DFT results

When TiCo2Ni (P4/mmm) is calculated with r2SCAN meta-GGA, the density ρ is 8.06 g/cm³, the energy relative to competing phases is 22 meV atom⁻¹, the cohesive energy of the solid is 4.97 eV per atom and the DOS(EF) is 0.53 per eV per atom.
When Ca4NbO4 (I4/mmm) is calculated with r2SCAN meta-GGA, the density ρ is 4.06 g/cm³, the energy relative to competing phases is 72 meV atom⁻¹, the cohesive energy of the solid is 5.69 eV per atom and the DOS(EF) is 0.12 per eV per atom.